* wurtzite GaN (P6₃mc, hexagonal), (Ge_Ga + Li_Ga) complex, charge 0, spin 1/2, about Cs symmetry, nucleus: Ga with 4 N at 1.94 to 1.96 Å, 4.36 Å from the atom with the most spin, mean of 2 alike: DD-PBE0 on HSE06 geometries (remark: the isotropic part lacks core polarization) isotropic hyperfine parameter a(⁶⁹Ga) -6.54 MHz, axial hyperfine coupling constant b of ⁶⁹Ga (with A∥ = a + 2b) 0.89 MHz